Calculated properties

Task: estimate the HSE06 result for a regular O atom near the interface of SiO2 on Si0.5Ge0.5(001) strained to Si (0.3 Å into the Si0.5Ge0.5 from interface 1, total charge +1, reaction: H in a bond of the channel → H on the interface's O) (remark: one path at one site in one model; not checked against measurements).
Answer: reaction energy, ΔE 0.17 eV

Q: What does HISS give for a regular Si-O bond near the interface of HfO2/SiO2 on Si0.75Ge0.25(001) strained to Si (0.5 Å into the amorphous SiO2 from interface 1, the upper (001) face of Si0.75Ge0.25 against SiO2, total charge 0, reaction: Si-O + H2O → Si-OH + H-O) (remark: one path at one site in one model; the molecule starts bonded to another atom; may include a change elsewhere in the stack; the end differs between HSE06 and r2SCAN; not checked against measurements)?
A: The reaction energy, ΔE is 1.63 eV.